Q: What does DFT (r2SCAN) give for Ti4CuTe8 (titanium copper telluride) (F-43m)?
A: The formation energy per atom is -0.74 eV atom⁻¹.

Task: estimate the PET-MAD-S 1.6+D3(BJ) (machine-learned potential) result for H3CdSBr3 (P1).
Answer: formation energy per atom -0.61 eV atom⁻¹

Q: What does DFT (LDA) give for CdHg4SeTe4 (Imm2) (remark: doubtful: it includes the strain energy of another functional's geometry)?
A: The formation energy per atom is -0.19 eV atom⁻¹.

Task: estimate the DFT (PBEsol) result for Ca2ReRh3 (R-3m).
Answer: formation energy per atom -0.25 eV atom⁻¹

Task: estimate the GAM result for the Ni-Cd compound Ni7Cd (Fm-3m) (remark: doubtful: it includes the strain energy of another functional's geometry).
Answer: formation energy per atom 0.14 eV atom⁻¹

Task: estimate the r²SCAN+D3(BJ) result for C10H10Cl2ZnN6O2 (P-1).
Answer: formation energy per atom -0.33 eV atom⁻¹

Task: estimate the SevenNet-l3i5 (machine-learned potential) result for Ir3CuAl4 (I4/mmm) (I4/mmm order with 42% unlike pairs).
Answer: formation energy per atom -0.79 eV atom⁻¹

Q: What does DFT (LDA) give for Hf4SnS3Se7 (P3m1) (remark: doubtful: it includes the strain energy of another functional's geometry)?
A: The formation energy per atom is -1.21 eV atom⁻¹.

Q: What does rVV10+SOC give for Y2TiHf3Ir6 (Immm)?
A: The formation energy per atom is -0.79 eV atom⁻¹.

Q: What does DFT (PBEsol) give for CaAu4P2 (calcium gold phosphide) (R-3m)?
A: The formation energy per atom is -0.28 eV atom⁻¹.

Q: What does TM give for HfSn2PtS8 (hafnium tin platinum sulfide) (P3m1) (remark: doubtful: it includes the strain energy of another functional's geometry)?
A: The formation energy per atom is -0.80 eV atom⁻¹.

Q: What does WC give for Sr4Sn3O10 (I4/mmm) (remark: doubtful: it includes the strain energy of another functional's geometry)?
A: The formation energy per atom is -2.36 eV atom⁻¹.

Task: estimate the AM05 result for Rh3ReAs4 (Pm).
Answer: formation energy per atom -0.28 eV atom⁻¹

Q: What does hybrid DFT (HSE06) give for TiSn2S3Se3 (R3) (remark: doubtful: it includes the strain energy of another functional's geometry)?
A: The formation energy per atom is -0.65 eV atom⁻¹.

Q: What does RPA@r²SCAN give for the V-Rh-Pt compound V3Rh2Pt (P4/mmm)?
A: The formation energy per atom is -0.47 eV atom⁻¹.

Task: estimate the DFT (r2SCAN) result for the Ti-Ni-Cu compound Ti8NiCu3 (P4/mmm).
Answer: formation energy per atom -0.17 eV atom⁻¹

Q: What does PET-MAD-S 1.6 (machine-learned potential) give for the Cu-In compound CuIn3 (Pm-3m)?
A: The formation energy per atom is 0.18 eV atom⁻¹.

Q: What does MS0 give for Ti2Pd2Co2ZnAl (P-4m2) (remark: doubtful: it includes the strain energy of another functional's geometry)?
A: The formation energy per atom is -0.62 eV atom⁻¹.

Q: What does DFT (PBEsol) give for BaScIn2O6 (R-3)?
A: The formation energy per atom is -2.11 eV atom⁻¹.

Q: What does DFT (LDA) give for Zr3S2Se2Te2 (P-3m1) (P-3m1 ordering, 17% unlike pairs) (remark: doubtful: it includes the strain energy of another functional's geometry)?
A: The formation energy per atom is -1.30 eV atom⁻¹.

Q: What does rev-vdW-DF2 give for ordered Au2Te0.5Se2.5 (I4/m) (remark: doubtful: it includes the strain energy of another functional's geometry)?
A: The formation energy per atom is 0.05 eV atom⁻¹.

Q: What does DFT (PBEsol) give for BaHfAs2 (P63/mmc)?
A: The formation energy per atom is -1.07 eV atom⁻¹.

Task: estimate the DFT (LDA) result for GaPbIO6 (P312).
Answer: formation energy per atom -1.21 eV atom⁻¹

Q: What does RPA@PBEsol give for the Co-Ni-Ir compound CoNiIr (P3m1) (remark: doubtful: it includes the strain energy of another functional's geometry)?
A: The formation energy per atom is 0.02 eV atom⁻¹.

Q: What does DFT (LDA) give for stannite Cu2ZnGeSe4 (I-42m) (remark: doubtful: it includes the strain energy of another functional's geometry)?
A: The formation energy per atom is -0.33 eV atom⁻¹.

Task: estimate the r²SCAN+rVV10 result for TiSnS2Se2 (P-3m1).
Answer: formation energy per atom -0.94 eV atom⁻¹

Task: estimate the MACE-MPA-0 (machine-learned potential) result for MoRuSi (P-6m2).
Answer: formation energy per atom -0.33 eV atom⁻¹

Q: What does DFT (r2SCAN) give for CsSmO2 (R-3m) (remark: doubtful: it includes the strain energy of another functional's geometry)?
A: The formation energy per atom is -2.64 eV atom⁻¹.

Q: What does DFT (PBEsol) give for the Zr-Ni-Ga compound ZrNiGa (P-62m)?
A: The formation energy per atom is -0.70 eV atom⁻¹.

Task: estimate the vdW-DF3-opt1 result for CdZrN2 (cadmium zirconium nitride) (P3m1).
Answer: formation energy per atom -0.92 eV atom⁻¹

Q: What does DFT (r2SCAN) give for CoGeOS (P4/nmm) (remark: doubtful: it includes the strain energy of another functional's geometry)?
A: The formation energy per atom is -0.52 eV atom⁻¹.

Task: estimate the DFT (LDA) result for C56H62Si2 (P-1) (remark: doubtful: it includes the strain energy of another functional's geometry).
Answer: formation energy per atom -0.07 eV atom⁻¹